Crystal & Symmetry & System & Functional & Remark & Highest Γ-point phonon frequency [cm^-1] \\
\hline
ScZr2N2 & Immm & - & DFT-PBEsol & without LO-TO splitting & 533 \\
ScAuO & P4/nmm & - & SevenNet-l3i5+D3(BJ) (machine-learned potential) & doubtful: it relaxed to a cell whose proportions differ from the given one's by over 8%; without LO-TO splitting & 544 \\
BaTeSe2 & P4mm & biaxial ε∥ = -1%, (001) plane & DFT-PBEsol & without LO-TO splitting & 145 \\
Rb3WO3F3 & R3 & +3% [1-100]/[11-20] shear strain & DFT-PBEsol & without LO-TO splitting & 899 \\
Nb4GaSi & I422 & on the lattice of Zr4GaSi & MACE-MPA-0 (machine-learned potential) & without LO-TO splitting & 188 \\
Ta3Pd2Zn & P4mm & - & DFT-PBEsol & without LO-TO splitting & 215 \\
Hf2NbZn & P4/mmm & - & PET-OMAD-S (machine-learned potential) & without LO-TO splitting & 183 \\
ordered Cd0.5Zn0.5In2O4 & R3m & +1.6% (0001) biaxial strain, out-of-plane dimension fixed & DFT-PBEsol & without LO-TO splitting & 584 \\